C6H12CuN6O10 in #2 / r²SCAN+U+rVV10 / enthalpy of formation: -0.54 eV per atom